Simulation summary

Task: estimate the DFT-r2SCAN result for Ta solute at the Σ5(310)[001] STGB in fcc Cu (substituted for Cu where the boundary is most open, one solute atom per 0.81 nm² of grain boundary) (remark: this method missed its lab check).
Answer: segregation energy from a substitutional site in bulk Cu (negative if bound) -1.10 eV